Computed values

- Ru2InSn [Fm-3m]: DFT (r2SCAN) closest Ru–In contact distance 2.77 Å, closest Ru–Sn contact distance 2.77 Å
- Ag1 Bi1 Br5 Tl1 [C2/c]: r²SCAN+rVV10 closest Ag–Br contact distance 2.67 Å, closest Bi–Br contact distance 2.84 Å, closest Tl–Br contact distance 3.24 Å
- Ca10 O25 V6 [P-3]: DFT (r2SCAN) closest V–O contact distance 1.69 Å, closest Ca–O contact distance 2.28 Å
- Na3Sr(O2)4 [Fmmm]: DFT (r2SCAN) O–O nearest-neighbor distance 1.36 Å, closest Na–O contact distance 2.38 Å, closest Sr–O contact distance 2.51 Å
- Ca2 Ga1 Ge3 Ir4 [P-4m2]: DFT (r2SCAN) closest Ir–Ge contact distance 2.46 Å, closest Ir–Ga contact distance 2.50 Å, closest Ca–Ge contact distance 3.20 Å
- Ag3 Br6 Cs1 [P1]: r²SCAN+rVV10 closest Ag–Br contact distance 2.56 Å, closest Cs–Br contact distance 3.46 Å
- Br9 Mg2 Pu1 Rb3 [P-3m1]: r²SCAN+rVV10 closest Mg–Br contact distance 2.63 Å, closest Pu–Br contact distance 2.91 Å, closest Rb–Br contact distance 3.78 Å
- Ca2In3Sn3 [Pmmm]: DFT (r2SCAN) In–In nearest-neighbor distance 3.26 Å, closest Ca–Sn contact distance 3.27 Å, closest In–Sn contact distance 3.30 Å